(010) monoclinic Sc4BBr3Cl2 surface (No. 12), film thickness 5.4 Å; HSE06; DOS near EF (about ±0.2 eV): 0.350 states/eV per atom
orthorhombic intermetallic Co8Ga7Ni (No. 65), middle dopant–dopant configuration; MACE-MPA-0 (machine-learned potential); pair interaction energy E_int (negative values indicate attraction): 0.069 eV
trigonal zirconium titanium molybdenum nitride Zr2TiMo3N6 (No. 149), neutral Mo vacancy (site 2 of 3), supercell size: 36 atoms; r²SCAN; average outward displacement of the defect's nearest neighbors: 0.076 Å; greatest distance moved by any host atom: 0.175 Å
trigonal GaAl3AsSb3 (No. 156); r²SCAN; length of lattice vector a: 4.276 Å; c-axis lattice parameter: 14.08 Å
monoclinic hafnium zirconium vanadium sulfide HfZrV2S8 (No. 12); rVV10; formation energy per atom: -1.27 eV atom⁻¹
(010) orthorhombic ordered CdSe0.5Te0.5 surface (No. 31), film thickness 8.9 Å; PBEsol; surface energy σ: 0.27 J/m^2
alpha-BaZrP2O8, neutral O vacancy (site 1 of 3), pure-element reservoirs, 36-atom supercell; HSE06; ΔEf: 4.87 eV
rhombohedral intermetallic NiCu2Al2 (No. 166), Co on the Ni site, substituted fraction x = 1/7; r²SCAN; length of lattice vector a: 2.682 Å; c-axis lattice parameter: 30.97 Å; doped-site bond distance d_avg, averaged over the 12 nearest neighbours: 2.599 Å; atomic volume change ΔΩ/Ω0: 0.510 %
monoclinic lanthanum niobium oxide LaNb2O6 (No. 12); PBEsol; calculated E_gap: 0.00 eV
Pd6NiCu (P4/mmm), Ir substituting for Ni, 1 in 4; r2SCAN+rVV10 (remark: doubtful: it includes the strain energy of another functional's geometry); substitution energy: 0.36 eV
cubic Ba2ScAsO6 (No. 225), P on the As site, substituted fraction x = 1/4; PBEsol; calculated max. energy gap near EF: 2.705 eV; calculated energy gap between occupied and unoccupied states: 2.705 eV
rhombohedral magnesium yttrium scandium selenide MgY3Sc3Se8 (No. 166), neutral interstitial H, supercell size: 30 atoms; HSE06; DOS near EF (about ±0.4 eV): 0.246 states/eV per atom